Simulation summary

Calculations on a substitutional carbon impurity at the oxygen site (CO) in bixbyite In₂O₃ (space group Ia3̄, No. 206) (charge +4, C relaxed off the site, like an interstitial beside a vacancy) with HSE06 (remark: rough, as an atom is too loosely held to be harmonic) yield a C–In bond-stretching force constant (5th closest In atom among the neighbours of C and of its original site) of 0.2 eV/Å².